Calculated properties

According to HISS + transition-state theory with r2SCAN prefactors, hydrogen interstitial in low-density a-InGaZnO4 with a density of 4.75 g cm⁻³ (average over sites) (remark: a learned potential made the glass; not checked against measurements; in r2SCAN it would probably ionise first at some sites) has a log10 of the hop rate (s⁻¹) for the lowest-barrier H jump between metal atoms, charge state -1, 100 °C of 2.8, a log10 of the hop rate (s⁻¹) for the lowest-barrier H jump between metal atoms, charge state -1, 250 °C of 5.7 and a log10 of the hop rate (s⁻¹) for the lowest-barrier H jump between metal atoms, charge state -1, 400 °C of 7.3.